DFT results

Q: What does derived from a search for surface states (r2SCAN) give for pyrochlore yttrium pyrogermanate (space group Fd-3m) (remark: may differ on a face or cut of like energy; a learned potential puts a cut that couldn't be used 0.30 J/m² lower)?
A: The share of the crystal's semilocal gap that the face keeps is 72 %.

Task: estimate the derived from a search for surface states (r2SCAN) result for GaCu<sub>2</sub>BSe<sub>4</sub> (space group I-4) (remark: may differ on a face or cut of like energy).
Answer: share of the crystal's semilocal gap that the face keeps 100 %

Q: What does derived from a search for surface states (r2SCAN) give for the tin tantalum oxide SnTa<sub>2</sub>O<sub>6</sub> (space group C2/c)?
A: The share of the crystal's semilocal gap that the face keeps is 100 %.

Task: estimate the derived from a search for surface states (r2SCAN) result for pyrochlore lanthanum stannate (remark: a learned potential puts a cut that couldn't be used 0.37 J/m² lower).
Answer: share of the crystal's semilocal gap that the face keeps 44 %

Task: estimate the derived from a search for surface states (r2SCAN) result for Bi2Al4O9 (space group Pbam) (remark: may differ on a face or cut of like energy).
Answer: share of the crystal's semilocal gap that the face keeps 100 %

Task: estimate the derived from a search for surface states (r2SCAN) result for Zn<sub>2</sub>Ge<sub>2</sub>AsP<sub>3</sub> (space group C2) (remark: may differ on a face or cut of like energy).
Answer: share of the crystal's semilocal gap that the face keeps 48 %

Q: What does derived from a search for surface states (r2SCAN) give for Ba2ZnAs2 (space group Ibam)?
A: The share of the crystal's semilocal gap that the face keeps is 93 %.

Q: What does derived from a search for surface states (r2SCAN) give for BiGaO3 (space group Pcca)?
A: The share of the crystal's semilocal gap that the face keeps is 99 %.

Task: estimate the derived from a search for surface states (r2SCAN) result for Sr<sub>2</sub>Ta<sub>2</sub>O<sub>7</sub> (strontium pyrotantalate) (space group Cmcm).
Answer: share of the crystal's semilocal gap that the face keeps 97 %

Q: What does derived from a search for surface states (r2SCAN) give for chalcopyrite magnesium silicon arsenide (remark: may differ on a face or cut of like energy)?
A: The share of the crystal's semilocal gap that the face keeps is 71 %.

Task: estimate the derived from a search for surface states (r2SCAN) result for MgSr<sub>2</sub>TeO<sub>6</sub> (space group C2/m) (remark: may differ on a face or cut of like energy).
Answer: share of the crystal's semilocal gap that the face keeps 87 %

Task: estimate the derived from a search for surface states (r2SCAN) result for orthorhombic BeSiN2 (space group Pna21) (remark: may differ on a face or cut of like energy).
Answer: share of the crystal's semilocal gap that the face keeps 72 %

Task: estimate the derived from a search for surface states (r2SCAN) result for MgSiAsP (space group I2<sub>1</sub>2<sub>1</sub>2<sub>1</sub>) (remark: may differ on a face or cut of like energy).
Answer: share of the crystal's semilocal gap that the face keeps 74 %

Task: estimate the derived from a search for surface states (r2SCAN) result for InAg<sub>2</sub>BSe<sub>4</sub> (space group I-4).
Answer: share of the crystal's semilocal gap that the face keeps 100 %

Q: What does derived from a search for surface states (r2SCAN) give for the calcium zinc nitride CaZn<sub>2</sub>N<sub>2</sub> (space group P-3m1) (remark: may differ on a face or cut of like energy)?
A: The share of the crystal's semilocal gap that the face keeps is 95 %.

Task: estimate the derived from a search for surface states (r2SCAN+rVV10) result for Ag2AlBSe4 (space group I-4).
Answer: share of the crystal's semilocal gap that the face keeps 100 %

Task: estimate the derived from a search for surface states (r2SCAN) result for the actinium aluminum oxide AcAlO<sub>3</sub> (space group Pm-3m) (remark: may differ on a face or cut of like energy).
Answer: share of the crystal's semilocal gap that the face keeps 97 %

Q: What does derived from a search for surface states (r2SCAN) give for AgCu2PS4 (space group Pmn21) (remark: may differ on a face or cut of like energy)?
A: The share of the crystal's semilocal gap that the face keeps is 100 %.

Q: What does derived from a search for surface states (r2SCAN+rVV10) give for Pb<sub>2</sub>GeTeSe<sub>2</sub> (space group P3m1) (remark: may differ on a face or cut of like energy)?
A: The share of the crystal's semilocal gap that the face keeps is 98 %.

Task: estimate the derived from a search for surface states (r2SCAN) result for powellite (calcium molybdate).
Answer: share of the crystal's semilocal gap that the face keeps 98 %

Task: estimate the derived from a search for surface states (r2SCAN) result for Cu2InAlTeS3 (space group P1) (remark: may differ on a face or cut of like energy).
Answer: share of the crystal's semilocal gap that the face keeps 100 %

Q: What does derived from a search for surface states (r2SCAN) give for chalcopyrite copper aluminium diselenide (space group I-42d) (remark: may differ on a face or cut of like energy)?
A: The share of the crystal's semilocal gap that the face keeps is 100 %.

Q: What does derived from a search for surface states (r2SCAN+rVV10) give for the silver cadmium aluminum telluride AgCdAlTe<sub>3</sub> (space group Cm)?
A: The share of the crystal's semilocal gap that the face keeps is 100 %.

Task: estimate the derived from a search for surface states (r2SCAN) result for Sc<sub>2</sub>Cu<sub>2</sub>Sr<sub>3</sub>O<sub>5</sub>S<sub>2</sub> (space group I4/mmm).
Answer: share of the crystal's semilocal gap that the face keeps 100 %